Calculated properties

Calculations on a freestanding 0.69-nm-thick (110)-oriented thin film of cubic intermetallic PtAl [P2_13] (12 atomic planes, top and bottom Al-terminated, each 0.65 Å from the next Al/Pt plane as cut, 300 K, [001] transport direction, from projections on atom-centered spheres) with r2SCAN yield a share of the ballistic conductance (layer 7 from the top, Al) of 1.8 %, a share of the ballistic conductance (layer 8 from the top, Al/Pt) of 10.6 %, a share of the ballistic conductance (layer 9 from the top, Pt) of 9.4 %, a share of the ballistic conductance (layer 10 from the top, Pt) of 10.6 %, a share of the ballistic conductance (layer 11 from the top, Al/Pt) of 13.0 % and a share of the ballistic conductance (layer 12 from the top, Al) of 2.7 %.